Simulation summary

We ran r²SCAN on hexagonal La5In in P-62m and found that its average QTAIM charge of La is 0.32 e and its average QTAIM charge of In is -1.58 e.
We ran r2SCAN+U on monoclinic SrCrP2O7 in P2_1/c and found that its average QTAIM charge of Sr is 1.72 e, its average QTAIM charge of Cr is 1.53 e, its average QTAIM charge of P is 3.88 e and its average QTAIM charge of O is -1.57 e.
We ran r2SCAN+U on cubic Fr2PuI6 in Fm-3m and found that its average QTAIM charge of Fr is 0.86 e, its average QTAIM charge of Pu is 1.86 e and its average QTAIM charge of I is -0.60 e.
We ran r²SCAN on orthorhombic SrCo2Al5 in Immm and found that its average QTAIM charge of Sr is 1.32 e, its average QTAIM charge of Co is -3.75 e and its average QTAIM charge of Al is 1.24 e.